Computed values

CaCu2Bi2O4Se2 in I4/mmm, #139, neutral missing Se atom (V_Se), 33-atom simulation cell, with respect to the elemental phases / PET-OMat-S (machine-learned potential) (remark: doubtful: it includes the strain energy of another functional's geometry) / defect formation energy 1.15 eV
In3AlP3As in Pmm2, #25, neutral P antisite on the Al site (P_Al), 32-atom simulation cell, with respect to the elemental phases / DFT-r2SCAN / defect formation energy 3.21 eV
Hf3TiVN5 in R3m, #160, neutral missing vanadium atom (Va_V), 40-atom simulation cell, with respect to the elemental phases / DFT-r2SCAN / defect formation energy 1.11 eV
Sr2MgPoO6 in C2/m, #12, neutral Po antisite on the Sr site (Po_Sr), 30-atom simulation cell, with respect to the elemental phases / DFT-HSE06 (remark: doubtful: it includes the strain energy of another functional's geometry) / defect formation energy 5.38 eV
In3AlAs4 in Amm2, #38, neutral missing As atom (V_As) (next to 2 Al and 2 In), 32-atom simulation cell, with respect to the elemental phases / DFT (LDA) (remark: doubtful: it includes the strain energy of another functional's geometry) / defect formation energy 3.31 eV
BaSrBiF2 in I4mm, neutral F interstitial, 25-atom cell, from the pure elements / PET-MAD-S 1.6 (machine-learned potential) / defect formation energy -4.48 eV
PdTe2 (palladium ditelluride) in Pnma, #62, neutral missing Te atom (V_Te) (site 2 of 2), Te-rich limit, 24-atom supercell / DFT-PBEsol / defect formation energy 1.37 eV
SrNb6Sn6 in P6/mmm, #191, neutral missing Sn atom (V_Sn) (site 2 of 3), 26-atom simulation cell, with respect to the elemental phases / DFT-r2SCAN / defect formation energy 3.75 eV
Zr4CO in Pnc2, #30, neutral missing C atom (V_C), 24-atom simulation cell, with respect to the elemental phases / DFT-PBEsol / defect formation energy 1.82 eV
Sr7Pd2Ag2 in Imm2, #44, neutral missing Sr atom (V_Sr) (next to 3 Ag and 2 Pd), 33-atom simulation cell, with respect to the elemental phases / optB88-vdW (remark: doubtful: it includes the strain energy of another functional's geometry) / defect formation energy 1.33 eV
UAsS in I4/mmm, neutral As vacancy, 30-atom cell, from the pure elements / rVV10 (remark: doubtful: it includes the strain energy of another functional's geometry) / defect formation energy 0.68 eV
TaMo3S7Se in P3m1, neutral Se-on-S antisite (site 3 of 7), 48-atom cell, from the pure elements / optB88-vdW (remark: doubtful: it includes the strain energy of another functional's geometry) / defect formation energy 0.80 eV
SnGe2Si7 in Imm2, #44, neutral missing Ge atom (V_Ge) (next to 2 Si and 2 Sn), 50-atom simulation cell, with respect to the elemental phases / DFT-r2SCAN / defect formation energy 1.95 eV
In3GaAs3Sb in P1, neutral As interstitial, 32-atom cell, from the pure elements / PET-OMat-S+D3(BJ) (machine-learned potential) / defect formation energy 1.66 eV
TaPt2SSe5 in Cm, #8, neutral missing Se atom (V_Se) (site 1 of 5), 36-atom simulation cell, with respect to the elemental phases / BEEF-vdW (remark: doubtful: it includes the strain energy of another functional's geometry) / defect formation energy -0.10 eV
In9GaSn2 in P4/mmm, #123, neutral In antisite on the Sn site (In_Sn), 24-atom simulation cell, with respect to the elemental phases / DFT-r2SCAN / defect formation energy -0.21 eV